When a (10-10) slab of AlN3Ti4 in P63/mmc, No. 194 is calculated with PBEsol, the E_vac − EF is 3.56 eV.
When a (10-13) slab of Ge2Te3 in P-31m, No. 162 is calculated with r2SCAN+D4, the E_vac − EF is 4.88 eV.
When a (110) slab of AuCu3-type In3Y in Pm-3m, No. 221 is calculated with r²SCAN, the E_vac − EF is 3.94 eV.
When the (111) surface of ZrAl2Si in I-4m2 is calculated with r²SCAN, the E_vac − EF is 4.14 eV.